{"compound": "orthorhombic Y7Pd2Se2", "space_group": "Imm2, orthorhombic", "method": "DFT-r2SCAN", "ΔE_f [eV per atom]": -1.09}
{"compound": "orthorhombic BaCu2Si(100) surface", "space_group": "Pmmn, orthorhombic", "system": "12.5-Å-thick slab", "method": "vdW-DF3-opt2", "surface energy γ [J m-2]": 0.97}
{"compound": "monoclinic K2TlInO4", "space_group": "P2/m, monoclinic", "system": "neutral vacant Tl site, 32-site supercell, all Δμ = 0 relative to the elemental phases", "method": "r²SCAN+D3(BJ)-ATM", "formation energy E_f [eV]": 6.73}
{"compound": "orthorhombic Sc4InAlN6", "space_group": "Pmm2, orthorhombic", "system": "C incorporated on the N sublattice (site 1 of 6), 1/24 substitution", "method": "CAM-B3LYP", "calculated largest E_g near the Fermi energy [eV]": 3.533, "calculated energy separation between the highest filled and lowest empty states [eV]": 3.533, "net spin magnetisation per cell [μ_B]": 1, "largest single-site spin moment (m_max) [μ_B]": 0.499}
{"compound": "trigonal ordered In0.375Ga0.625Te0.125Se0.875", "space_group": "P3m1, trigonal", "system": "neutral vacant In site (site 3 of 3), 48-site supercell, all Δμ = 0 relative to the elemental phases", "method": "r²SCAN+D4", "formation energy E_f [eV]": 2.51}
{"compound": "rhombohedral KPrO2(11-20) surface", "space_group": "R-3m, rhombohedral", "system": "3.6-Å-thick slab", "method": "DFT-PBEsol", "workfunction [eV]": 1.61}
{"compound": "tetragonal ordered In0.8Al0.2P0.6Sb0.4", "space_group": "I-4m2, tetragonal", "method": "DFT-HSE06", "length of lattice vector a [angstrom]": 4.304, "c [angstrom]": 30.34, "ρ [g/cc]": 4.862, "mean nearest-neighbor separation [angstrom]": 2.601, "minimum atomic pair distance r_min [angstrom]": 2.580}
{"compound": "monoclinic ordered AgGaSe0.5Te1.5", "space_group": "C2, monoclinic", "system": "Sb incorporated on the Te sublattice (site 2 of 2), 1/12 substitution", "method": "DFT (LDA)", "remark": "doubtful", "net spin magnetisation per cell [μ_B]": 0.406, "largest single-site spin moment (m_max) [μ_B]": 0.172}
{"compound": "orthorhombic Au2CuPbTe4", "space_group": "Fmm2, orthorhombic", "method": "DFT-PBEsol", "DOS near E_F (about ±0.4 eV) [states/eV per atom]": 0.527}
{"compound": "Sr2ScGaO5", "space_group": "Cm", "method": "GW (G₀W₀@r²SCAN)", "calculated largest E_g near the Fermi energy [eV]": 4.560, "calculated energy separation between the highest filled and lowest empty states [eV]": 4.560}
{"compound": "orthorhombic TaIr", "space_group": "Pmma, orthorhombic", "system": "Au incorporated on the Ir sublattice (site 1 of 2), 1/12 substitution", "method": "DFT-HSE06", "substitution energy [eV]": 1.59}
{"compound": "monoclinic ordered Mo1.5W0.5Sb3", "space_group": "Cm, monoclinic", "method": "DFT-PBEsol", "ΔE_f [eV per atom]": 0.03}
{"compound": "monoclinic YLuNb2O8", "space_group": "P2, monoclinic", "system": "neutral vacant O site (site 4 of 4), periodic cell with 24 atoms", "method": "DFT-r2SCAN", "remark": "doubtful: a label or description may not fit the structure that was computed", "mean outward NN displacement Δr around the defect [angstrom]": -0.156}
{"compound": "monoclinic CsAsH2", "space_group": "Cm, monoclinic", "method": "DFT-r2SCAN", "volume [A^3/atom]": 27.2}
{"compound": "Mn3Si", "space_group": "Fm-3m", "method": "DFT-PBEsol", "remark": "doubtful", "total magnetic moment per atom [μB/atom]": 0.27}
{"compound": "trigonal Cd5ZnS4Te2", "space_group": "P3m1, trigonal", "system": "neutral vacant S site (site 1 of 4), 36-site supercell, all Δμ = 0 relative to the elemental phases", "method": "r²SCAN+D3(BJ)-ATM+SOC", "formation energy E_f [eV]": 3.32}
{"compound": "tetragonal Ce4Cu4O4Te3S", "space_group": "I4mm, tetragonal", "method": "SOGGA", "total magnetic moment per atom [μB/atom]": 0.25}
{"compound": "Sr3Ag11", "space_group": "C2/m", "system": "Hf substituting for Sr (16-fold site), 1 in 6", "method": "DFT-HSE06", "substitution energy [eV]": 2.34}
{"compound": "orthorhombic ScAsTe", "space_group": "Pnma, orthorhombic", "method": "MACE-MPA-0 (machine-learned potential)", "ΔE_f [eV per atom]": -0.96}
{"compound": "Gd2ZrO5", "space_group": "Cmcm", "method": "SevenNet-l3i5 (machine-learned potential)", "remark": "without LO-TO splitting", "maximum zone-center phonon frequency (no LO-TO splitting) [cm^-1]": 664}
{"compound": "tetragonal Mg2LaZn4(100) surface", "space_group": "I4/mmm, tetragonal", "system": "6.9-Å-thick slab", "method": "DFT-PBEsol", "remark": "doubtful", "DOS near E_F (about ±0.2 eV) [states/eV per atom]": 0.789}
{"compound": "hexagonal NaBa3N", "space_group": "P63/mmc, hexagonal", "system": "neutral vacant N site, 30-site supercell, all Δμ = 0 relative to the elemental phases", "method": "SevenNet-l3i5 (machine-learned potential)", "formation energy E_f [eV]": 1.64}
{"compound": "CaLaCuSe2Te", "space_group": "Cmcm", "system": "Cl substituting for Te, 1 in 6", "method": "DFT-r2SCAN", "calculated largest E_g near the Fermi energy [eV]": 1.196, "calculated energy separation between the highest filled and lowest empty states [eV]": 0.000}
{"compound": "orthorhombic MgAgPdZn", "space_group": "Pmmm, orthorhombic", "method": "PET-OMat-S (machine-learned potential)", "VRH shear modulus G [GPa]": 29.61, "Young's modulus (Voigt–Reuss–Hill average) [GPa]": 80.26, "isotropic Poisson ratio (VRH)": 0.355, "polycrystalline longitudinal elastic wave velocity v_l [km s⁻¹]": 4.105, "v_t (polycrystal) [km s⁻¹]": 1.945, "Debye temperature Θ_D from the average sound velocity [K]": 257.9}